Calculated properties

ordered MgS0.2Te0.8 [#160] by DFT (PBE) → V/N 32.0 A^3/atom
CaSrTi2O6 [Pmm2], +1.5% uniaxial strain along [100] by PBE+U → V/N 12.3 A^3/atom